With GGA-PBEsol, we obtain for CoGe2Ti2 (P4/mbm) a bulk modulus of 164 GPa.
With GGA-PBEsol, we obtain for Hf2Mg3Pd6Ti (Cmmm) a bulk modulus of 100 GPa.
Calculations on BiLaO2Se (P2_1/m) with SevenNet-l3i5 (machine-learned potential) yield a bulk modulus of 69 GPa.
Calculations on MnFePtAl3 (I4/mmm) with PET-OMat-S (machine-learned potential) yield a bulk modulus of 166 GPa.
With MACE-MPA-0 (machine-learned potential), we obtain for O6Se2Te (P2_1/c) a bulk modulus of 36 GPa.
With PET-OMAD-S (machine-learned potential), we obtain for AlHfNZr2 (Cmcm) a bulk modulus of 128 GPa.
With GGA-PBEsol, we obtain for Ca4MgSTe4 (Immm) a bulk modulus of 45 GPa.
Calculations on Rb2Cu2HfTe4 (C222) with PET-OMat-S (machine-learned potential) yield a bulk modulus of 21 GPa.